Within DFT (r2SCAN), rocksalt magnesium sulfide (space group Fm-3m, cubic) is found to have a theoretical band gap of 3.45 eV.